r2SCAN+rVV10 predicts that 1,3-dimethylimidazol-2-ylidene adsorbed on hydroxylated monoclinic HfO2(-111), with 2.3 terminal OH and 2.3 bridging OH per nm² (coverage 0.76 per nm², intact) (remark: not checked against measurements) has an E_ads (negative for stable adsorption) of -1.83 eV.
r2SCAN+rVV10//rev-vdW-DF2 gives Al(CH3)3 on the CH3-modified CuAl2(001) slab (θ phase, aluminum termination, initial CH3 surface density 6.8 per nm²) (1.46 nm² cell) (remark: the same calculation in rev-vdW-DF2 missed its lab check on clean surfaces; the surface itself rearranges) an adsorption energy (negative values indicate binding) of -0.56 eV.
rev-vdW-DF2//r2SCAN+rVV10 gives acetic acid adsorbed on α-cristobalite SiO2(101) with 4.9 single silanols per nm² (coverage 0.61 per nm², intact) (remark: the same calculation in r2SCAN+rVV10 missed its lab check) an E_ads (negative for stable adsorption) of -0.85 eV.
optB88-vdW//rev-vdW-DF2 predicts that TiCl4 adspecies on the Si termination of C54 TiSi2(111) (remark: the same calculation in rev-vdW-DF2 missed its lab check) has an adsorption energy (negative values indicate binding) of -0.79 eV and an energy of formation from Ti(s), HCl(g) and H2(g) of -5.85 eV.
ωB97M-V//r2SCAN+rVV10 gives AlMe2Cl adsorbed on chlorinated α-Al2O3(0001), with 5.1 terminal Cl and 5.1 bridging OH per nm² (coverage 0.73 per nm², intact) (remark: not checked against measurements; counts from the monomer, though the vapour can be largely dimers) an E_ads (negative for stable adsorption) of -0.84 eV.
rev-vdW-DF2//r2SCAN+rVV10 predicts that RuCp2 adsorbed on GaN(0001), with OH on three in four of the top Ga atoms and H2O on the rest (coverage 0.95 per nm², intact) (remark: not checked against measurements; the slab has an unscreened polarization field; the surface is metastable, as it has a lower form) has an E_ads (negative for stable adsorption) of -0.46 eV.
HSE06-D3//r2SCAN+rVV10 predicts that clean beta-phase Si3N4(0001) substrate after N2O adsorption (coverage 0.67 per nm², intact) (remark: not checked against measurements; the surface is metastable, as it has a lower form) has an E_ads (negative for stable adsorption) of -2.65 eV.
HSE06-D3//r2SCAN+rVV10 predicts that SiH2I2 on the Ge(100)-(2×1):Cl surface, one Cl on every dimer atom (coverage 0.78 per nm², intact) (remark: not checked against measurements; at best metastable, as a reacted form is lower in r2SCAN+rVV10) has an E_ads (negative for stable adsorption) of -0.45 eV.
HSE06-D3//r2SCAN+rVV10 predicts that NMe3 adsorbed on 4H-SiC(0001), with one OH on each top Si atom (coverage 1.02 per nm², intact) (remark: not checked against measurements; an idealized termination) has an E_ads (negative for stable adsorption) of -0.57 eV.
HSE06-D3//r2SCAN+rVV10 gives HfCl4 adsorbed on Cl-terminated Si(111), with one Cl on each top Si atom (coverage 0.87 per nm², intact) (remark: not checked against measurements) an E_ads (negative for stable adsorption) of -0.45 eV.
RPBE//rev-vdW-DF2 gives CH3Br adsorbed on the Mo (110) facet (remark: the same calculation in rev-vdW-DF2 missed its lab check) an adsorption energy (negative values indicate binding) of -0.24 eV and a reaction energy to form it from the gases CH4, HBr and H2 of 0.60 eV.
vdW-DF2 gives SiMe2(NMe2)2 adsorbed on bare Ti(0001) (coverage 0.84 per nm², intact) (remark: the same calculation in r2SCAN+rVV10 missed its lab check; at best metastable, as a reacted form is lower in r2SCAN+rVV10) an E_ads (negative for stable adsorption) of -1.05 eV.